Formula, Case, Functional, Remark, ¹⁷O NMR quadrupolar coupling parameter C_Q [MHz], η (EFG)
a-InGaZnO₄, "O atom (bonded to 2 Ga and 1 Zn; 2.49 Å from the defect) at an O vacancy (charge 0; the missing O was bonded to 2 Ga and 2 Zn; nearest metals Ga at 1.4 Å, Zn at 1.6 Å, Zn at 2.3 Å, Ga at 2.4 Å and Zn at 3.5 Å)", r2SCAN, such values missed their lab check; a learned potential made the glass, 4.56, 0.61